[r2SCAN] CrRu5 intermetallic in Cm, (010) slab, 5.3 Å film: average DOS within approximately ±0.2 eV of the Fermi level = 1.287 states/eV per atom
[optB88-vdW] WSi2C3 in Imm2, (100) surface, 9.1 Å film: average DOS within approximately ±0.2 eV of the Fermi level = 0.292 states/eV per atom
[r²SCAN+rVV10] Ti2CoGa in P4/mmm, (110) surface, 5.9 Å film: average DOS within approximately ±0.2 eV of the Fermi level = 0.763 states/eV per atom
[vdW-DF-cx] VRu2Zn intermetallic in Fm-3m, (110) slab, 8.4 Å film: average DOS within approximately ±0.2 eV of the Fermi level = 0.838 states/eV per atom
[PBEsol] zirconium vanadium boride (ZrV2B2) in I4/mmm, (100) slab, 8.5 Å film: average DOS within approximately ±0.2 eV of the Fermi level = 0.797 states/eV per atom
[LDA] Mg3Ga intermetallic in P-6m2, (11-20) slab, 7.9 Å film (remark: doubtful): average DOS within approximately ±0.2 eV of the Fermi level = 0.393 states/eV per atom
[mBEEF] YSc2Cu intermetallic in Cmcm: average DOS within approximately ±0.2 eV of the Fermi level = 0.933 states/eV per atom
[MS0] Ti3Fe2Al intermetallic in P4/mmm, (101) slab, 8.3 Å film: average DOS within approximately ±0.2 eV of the Fermi level = 0.509 states/eV per atom
[PBEsol] Pd4AuSn intermetallic in C2/m, (110) slab, 7.1 Å film (remark: doubtful): average DOS within approximately ±0.2 eV of the Fermi level = 0.535 states/eV per atom
[r²SCAN+D3(BJ)] Sc6Sb3AsSe2 in C2/m, (010) surface, 5.9 Å film: average DOS within approximately ±0.2 eV of the Fermi level = 0.563 states/eV per atom
[MS0] Si2C in I-4m2, (100) slab, 9.7 Å film: average DOS within approximately ±0.2 eV of the Fermi level = 0.126 states/eV per atom
[HSE06] platinum telluride (PtTe) in P4_2/mmc: average DOS within approximately ±0.2 eV of the Fermi level = 0.034 states/eV per atom
[r2SCAN] MoRu2Ni intermetallic in Imm2, (100) slab, 4.1 Å film (remark: doubtful): average DOS within approximately ±0.2 eV of the Fermi level = 1.173 states/eV per atom
[PBEsol] Sc4Ru2ZnGa intermetallic in R-3m, (11-20) slab, 4.6 Å film: average DOS within approximately ±0.2 eV of the Fermi level = 1.082 states/eV per atom
[optPBE-vdW] ordered W0.1Mo0.9 in P4/mmm (remark: doubtful): average DOS within approximately ±0.2 eV of the Fermi level = 0.623 states/eV per atom
[r²SCAN+D3(BJ)] SrPdZnGa2 intermetallic in I-4m2, (100) slab, 8.7 Å film (remark: doubtful): average DOS within approximately ±0.2 eV of the Fermi level = 0.539 states/eV per atom